Calculated properties

We ran r2SCAN+rVV10 on isolated In(ads) at step B (triangular microfacet) of Al(111) and found that its minimum Al distance at the step's foot is 2.94 Å and its absolute Hirshfeld spin magnetic moment at the base of the step is 0.00 μ_B.